Computed values

| Compound | Symmetry | Method | Remark | Result |
|---|---|---|---|---|
| BaHgI2 | Fm-3m | r²SCAN+rVV10 | without LO-TO splitting | highest-frequency Γ mode without LO–TO splitting 84 cm^-1 |
| monoclinic Al2Te5 | C2/m, No. 12 | r²SCAN+rVV10 | - | E_form -0.38 eV atom⁻¹ |